According to r2SCAN+rVV10//rev-vdW-DF2, H₂O₂* dissociation to 2 OH* on the Ir(111) surface covered with 2.9 CH₂CHCH₂ per nm² (1.03 nm² surface supercell) (remark: the same calculation in rev-vdW-DF2 missed its lab check on clean surfaces' barriers; any barrier to entering the layer is left out) has an energy of the activated complex relative to the reactant in the gas phase of -0.65 eV.
According to r2SCAN+rVV10, O₂ on amorphous Ta₂O₅ with 4.7 OH/nm² (molecular adsorption, coverage 0.79 nm⁻²) (remark: one small patch, and a learned potential made the glass; the surface is metastable, as it has a lower form) has an adsorption-induced deformation energy of the surface of 0.00 eV, a ΔE_def of the adsorbate of 0.00 eV, an E_int between the deformed adsorbate and surface of -0.22 eV, an E_ads,nl (nonlocal dispersion part of the adsorption energy) of -0.14 eV, a change in zero-point energy upon adsorption of 0.02 eV and a highest harmonic vibrational frequency of the adsorbate of 1619 cm^-1.
According to HSE06 ΔSCF on r2SCAN+rVV10 geometries, an O atom (in C5H7O2; bonded to C, and to La of the surface) of reacted acetylacetone (enol) (split into C5H7O2 (on La) and H (on O)) on hydroxylated h-La₂O₃(0001) with 10.0 OH nm⁻² (at a coverage of 0.83/nm²) (remark: its lab check passed, but had no case like this; one of several forms of this termination; the surface is metastable, as it has a lower form; the substrate's O line converged slowly; other products may be lower; a little less sure, as it converged slowly) has an oxygen 1s core-electron binding energy shift (ΔCEBE) from the same level in the substrate of 3.04 eV.
At the PBEsol on HSE06 geometries level, Os on the Ga site (Os_Ga) in beta-gallium(III) oxide (charge +2, spin 3/2, on the Ga site with 6 O at a mean 2.00 Å, about Cs symmetry, nucleus: Os with 6 O at 1.92 to 2.00 Å, part of the defect and with the most spin) (remark: transition-metal guests' couplings missed their lab check; much of the isotropic part may be the PAW potential's error; the PAW potential made test molecules' isotropic parts too large; the orbital term is left out, and may be large; the isotropic part lacks core polarization) shows a ¹⁸⁹Os isotropic hyperfine coupling constant of -196 MHz.